Calculations on the rhombohedral Ba3As2O8(0001) surface (space group R-3m) with r²SCAN yield an E_ads(H2O) of -0.77 eV.
Calculations on the raspite-type WPbO4(100) surface with r²SCAN yield an E_ads(H2O) of -0.66 eV.
With r²SCAN, we obtain for the (0001) surface of YBiO3 (space group R-3) (remark: with the H2O split) an E_ads(H2O) of -0.55 eV.